scalar-relativistic ωB97M-V gives a neutral Y atom interacting with a neutral In atom in vacuum (lowest electronic state found, head-on collision, by centre-of-mass energy) (remark: not checked against measurements) a classical turning point at 1 eV of 2.306 Å, a classical turning point at 3 eV of 2.124 Å, a classical turning point at 10 eV of 1.822 Å, a classical turning point at 30 eV of 1.523 Å, a classical turning point at 100 eV of 1.200 Å and a classical turning point at 300 eV of 0.935 Å.

scalar-relativistic ωB97M-V predicts that a neutral H atom interacting with a neutral I atom in vacuum (lowest electronic state found, head-on collision, by centre-of-mass energy) (remark: not checked against measurements) has a classical turning point at 1000 eV of 0.2083 Å and a classical turning point at 3000 eV of 0.1112 Å.

scalar-relativistic PBE0 predicts that a neutral Ge atom interacting with a neutral Re atom in vacuum (lowest electronic state found, head-on collision, by centre-of-mass energy) (remark: not checked against measurements) has a classical turning point at 300 eV of 0.892 Å, a classical turning point at 1000 eV of 0.665 Å and a classical turning point at 3000 eV of 0.4918 Å.

scalar-relativistic MP2 predicts that a neutral Cs atom interacting with a neutral Hf atom in vacuum (lowest electronic state found, head-on collision, by centre-of-mass energy) (remark: not checked against measurements; lacks spin-orbit coupling, which matters here) has a classical turning point at 1 eV of 2.515 Å, a classical turning point at 10 eV of 1.911 Å, a classical turning point at 30 eV of 1.611 Å and a classical turning point at 100 eV of 1.287 Å.

scalar-relativistic PBE0 gives an isolated pair of neutral Ta and Os atoms (lowest electronic state found, head-on collision, by centre-of-mass energy) (remark: not checked against measurements) a classical turning point at 300 eV of 0.979 Å, a classical turning point at 1000 eV of 0.758 Å and a classical turning point at 3000 eV of 0.578 Å.

scalar-relativistic Hartree-Fock predicts that an isolated pair of neutral H and B atoms (lowest electronic state found, head-on collision, by centre-of-mass energy) (remark: not checked against measurements) has a classical turning point at 1000 eV of 0.0550 Å.

scalar-relativistic MP2 predicts that a neutral H atom interacting with a neutral Te atom in vacuum (lowest electronic state found, head-on collision, by centre-of-mass energy) (remark: not checked against measurements) has a classical turning point at 1 eV of 1.191 Å, a classical turning point at 3 eV of 1.122 Å, a classical turning point at 10 eV of 0.975 Å, a classical turning point at 30 eV of 0.780 Å, a classical turning point at 100 eV of 0.539 Å and a classical turning point at 300 eV of 0.3593 Å.

scalar-relativistic CCSD(T) gives a neutral B atom interacting with a neutral Se atom in vacuum (lowest electronic state found, head-on collision, by centre-of-mass energy) (remark: not checked against measurements) a classical turning point at 1000 eV of 0.3527 Å and a classical turning point at 3000 eV of 0.2111 Å.

scalar-relativistic PBE0 gives an isolated pair of neutral Fe and I atoms (lowest electronic state found, head-on collision, by centre-of-mass energy) (remark: not checked against measurements) a classical turning point at 1000 eV of 0.621 Å and a classical turning point at 3000 eV of 0.4458 Å.

scalar-relativistic r2SCAN gives a neutral Sr atom interacting with a neutral Cd atom in vacuum (lowest electronic state found, head-on collision, by centre-of-mass energy) (remark: not checked against measurements) a classical turning point at 1000 eV of 0.683 Å and a classical turning point at 3000 eV of 0.4806 Å.

scalar-relativistic LDA predicts that an isolated pair of neutral Ga and Lu atoms (lowest electronic state found, head-on collision, by centre-of-mass energy) (remark: not checked against measurements) has a classical turning point at 1 eV of 1.984 Å, a classical turning point at 3 eV of 1.865 Å, a classical turning point at 10 eV of 1.633 Å, a classical turning point at 30 eV of 1.378 Å, a classical turning point at 100 eV of 1.105 Å and a classical turning point at 300 eV of 0.872 Å.

scalar-relativistic Hartree-Fock predicts that a neutral H atom interacting with a neutral Ar atom in vacuum (lowest electronic state found, head-on collision, by centre-of-mass energy) (remark: not checked against measurements) has a classical turning point at 1000 eV of 0.1261 Å and a classical turning point at 3000 eV of 0.0592 Å.

scalar-relativistic r2SCAN gives a neutral La atom interacting with a neutral Os atom in vacuum (lowest electronic state found, head-on collision, by centre-of-mass energy) (remark: not checked against measurements) a classical turning point at 1000 eV of 0.765 Å and a classical turning point at 3000 eV of 0.566 Å.

scalar-relativistic MP2 predicts that an isolated pair of neutral Al and Rh atoms (lowest electronic state found, head-on collision, by centre-of-mass energy) (remark: not checked against measurements) has a classical turning point at 1000 eV of 0.517 Å and a classical turning point at 3000 eV of 0.3481 Å.

scalar-relativistic Hartree-Fock predicts that a neutral N atom interacting with a neutral Ru atom in vacuum (lowest electronic state found, head-on collision, by centre-of-mass energy) (remark: not checked against measurements) has a classical turning point at 3 eV of 1.353 Å, a classical turning point at 10 eV of 1.174 Å, a classical turning point at 30 eV of 1.006 Å, a classical turning point at 100 eV of 0.810 Å, a classical turning point at 300 eV of 0.629 Å and a classical turning point at 1000 eV of 0.4242 Å.

scalar-relativistic ωB97M-V gives an isolated pair of neutral P and Ag atoms (lowest electronic state found, head-on collision, by centre-of-mass energy) (remark: not checked against measurements) a classical turning point at 1 eV of 1.800 Å, a classical turning point at 3 eV of 1.692 Å, a classical turning point at 10 eV of 1.497 Å, a classical turning point at 30 eV of 1.267 Å, a classical turning point at 100 eV of 1.009 Å and a classical turning point at 300 eV of 0.789 Å.